Simulation summary

crystal & symmetry & functional & remark & result & expt. \\
\hline
tetragonal CuGaGe$_2$As$_4$ & I$\bar{4}$ & r2SCAN & - & formation energy from the elements -0.17 eV atom⁻¹ & - \\
FePO4 & I41/amd & r²SCAN+U & - & formation energy from the elements -2.13 eV atom⁻¹ & FePO4 (phase not stated): formation enthalpy -299.6 kcal/mol (298 K) \\
Co3Cu5 & Pmmm & r2SCAN & the magnetic order is undecided & largest site-resolved magnetic moment 1.97 μB; saturation magnetisation μ_0M_s 0.00 T; abs(P(E$_F$)) 0.00 %; energy by which FM order is favored over the best competing order -3 meV per magnetic atom & - \\
orthorhombic WMo$_2$B$_2$(101) surface & Cmmm & r2SCAN & - & E$_{vac}$ − E$_F$ 4.86 eV & - \\
monoclinic Al$_2$MoO$_6$ & P2$_1$/c & r2SCAN & - & formation energy from the elements -2.72 eV atom⁻¹ & - \\
tetragonal Ti$_2$Co$_2$NiCuIn$_2$ & P$\bar{4}$m2 & r2SCAN & - & atomic volume 14.3 Å³/atom & - \\
orthorhombic Zn$_3$O$_2$S & Pmc2$_1$ & r²SCAN+rVV10 & - & atomic volume 13.8 Å³/atom & - \\
hexagonal Hf$_3$Fe$_3$GaGe$_2$ & P$\bar{6}$2m & r2SCAN & - & atomic volume 15.7 Å³/atom & - \\